Simulation summary

We ran PET-OMat-S (machine-learned potential) on HfMnRhFe (F-43m, #216) (remark: doubtful: the cell is unstable against strain in DFT) and found that its isotropic aggregate V_P is 4.497 km s⁻¹, its transverse wave speed c_T in a polycrystalline solid is 2.264 km s⁻¹ and its θ_D from elastic constants is 309.4 K.
When Y2ScAlN4 (C2/m, #12) is calculated with r²SCAN, the formation energy per atom is -1.74 eV per atom.